Formula; Symmetry; Theory; Density of states within about 0.4 eV of the Fermi level [states/eV per atom]; Energy of mixing from LiNiH3 and MgNiH3 in the Pm-3m structure [meV/atom]
Li2MgNi3H9; P-3m1; PBEsol; 0.134; -22.90